## gaseous Hf(C11H20N3)(iPr-guan)(NMe2)2 (C11H20N3 has SMILES CC(C)(C)n1ccn(C(C)(C)C)c1=[N-]), from the crystal with space group P212121, 4 formula units per primitive cell, hypothetical packing copied from the Ti analogue
rev-vdW-DF2 results
permanent electric dipole moment (μ): 4.78 D
average Hf–N bond length: 2.136 angstrom

## gaseous Fe(C17H29)(C17H23) (C17H29 has SMILES CC(C)(C)c1cc(C(C)(C)C)[c-](C(C)(C)C)c1, C17H23 has SMILES CC(C)(C)c1c[c-](C(C)(C)C)c2ccccc12), from the crystal with space group P21/c, 4 formula units per primitive cell
rev-vdW-DF2 results
permanent electric dipole moment (μ): 0.71 D
average Fe–C bond length: 2.087 angstrom

## gaseous Hf(Si(OSiH3)3)(CH3O)3
ωB97X-D3(BJ) results
net dipole moment: 4.46 D

## gaseous MgC12H20N2, the monomer of Mg2(C8H11N2)2(tBu)2 (C8H11N2 has SMILES CC(C)N=Cc1ccc[n-]1), from the crystal with space group P-1, 1 formula unit per primitive cell
rev-vdW-DF2 results
permanent electric dipole moment (μ): 3.47 D
lowest harmonic vibrational frequency: 15 1/cm

## gaseous SiH2INHC(CH3)3
ωB97X-D3(BJ) results
net dipole moment: 2.64 D

## gaseous Ru(cyclo[CHCHCHCHN])(Si(OH)3)
ωB97X-D3(BJ) results
net dipole moment: 1.39 D

## gaseous Hf(CH3)2Cp(OH)
ωB97X-D3(BJ) results
net dipole moment: 2.06 D

## gaseous Ru(C7H9O2)3 (C7H9O2 has SMILES CC(=O)C1=C([O-])CCC1), from the crystal with space group P21/c, 4 formula units per primitive cell, hypothetical packing copied from the Al analogue
rev-vdW-DF2 results
permanent electric dipole moment (μ): 1.03 D
average Ru–O bond length: 2.008 angstrom

## gaseous PH(NEt2)2, name: bis(diethylamino)phosphine
ωB97M-V without VV10//ωB97X-D3(BJ) results
net dipole moment: 1.78 D

## gaseous Nb(CH3)3ClI
ωB97X-D3(BJ) results
net dipole moment: 0.15 D

## gaseous Co(hfac)2(H2O)2, from the crystal with space group C2/c, 2 formula units per primitive cell
rev-vdW-DF2 results
permanent electric dipole moment (μ): 3.76 D
average Co–O bond length: 2.053 angstrom

## gaseous RuH(NHSi(OSiH3)3)(C2H5)Cp(CO)
ωB97X-D3(BJ) results
remark: a species has a lower, rearranged form
net dipole moment: 4.97 D

## gaseous RuCpBr
ωB97X-D3(BJ) results
net dipole moment: 4.67 D

## gaseous Si(CH3)(OH)3
ωB97X-D3(BJ) results
net dipole moment: 1.45 D

## gaseous Al(CH3CH(CH3)O)(CH3O)2
ωB97X-D3(BJ) results
net dipole moment: 0.28 D

## gaseous GaC6H13O3, the monomer of Ga2(C4H7O3)2(Me)4 (C4H7O3 has SMILES COC(=O)C(C)[O-]), from the crystal with space group P21, 2 formula units per primitive cell
rev-vdW-DF2 results
permanent electric dipole moment (μ): 4.23 D
lowest harmonic vibrational frequency: 39 1/cm

## gaseous Ti(C2H5)2F2
ωB97X-D3(BJ) results
net dipole moment: 2.16 D

## gaseous WCl2F3
ωB97X-D3(BJ) results
net dipole moment: 0.17 D

## an isolated pair of neutral Os and Tl atoms, lowest electronic state found, positive if the Tl end is positive
scalar-relativistic r²SCAN results
dipole moment at a separation of 0.45 Å: -0.36 D
dipole moment at a separation of 0.5 Å: 0.02 D
dipole moment at a separation of 0.6 Å: -2.02 D
dipole moment at a separation of 0.7 Å: -1.97 D
dipole moment at a separation of 0.8 Å: -1.57 D
dipole moment at a separation of 0.9 Å: -1.74 D

## gaseous Ti(C5Me5)H3, name: trihydrido(pentamethylcyclopentadienyl)titanium
ωB97M-V without VV10//ωB97X-D3(BJ) results
net dipole moment: 2.97 D

## gaseous Mo((CH3)3CNH)((CH3)3CN)(OH)Cl2
ωB97X-D3(BJ) results
net dipole moment: 3.96 D

## gaseous GeH2FSiF3
ωB97X-D3(BJ) results
net dipole moment: 2.21 D

## gaseous Zr(C15H28N3)2(NMe2)2 (C15H28N3 has SMILES CN(C)C(=NC1CCCCC1)[N-]C1CCCCC1), from the crystal with space group P21/c, 4 formula units per primitive cell
rev-vdW-DF2 results
permanent electric dipole moment (μ): 3.71 D
average Zr–N bond length: 2.241 angstrom